Calculated properties

Compound  Symmetry  Method  Positron lifetime in the perfect crystal [ps]
Hg2Co3O7  Cm  two-component LDA  293